the reaction CH3OH* → CH2OH* + H* on Mo(110) precovered with 1.7 PhEt per nm² (1.75 nm² cell, PhEt: ethylbenzene) was studied in rev-vdW-DF2 (remark: not checked against measurements; the search may have missed a lower arrangement of the layer), where its reaction energy (each species adsorbed separately) equals -0.64 eV.
acac ligand transfer from adsorbed Ru(acac)2 to the Ru(10-11) surface leaving adsorbed Ru(acac) (acac: acetylacetonate) was studied in r²SCAN+rVV10//rev-vdW-DF2 (remark: this method puts whole depositions too far uphill; close to its periodic image, so may depend on the cell's size), where its reaction energy (each species adsorbed separately) equals -0.68 eV.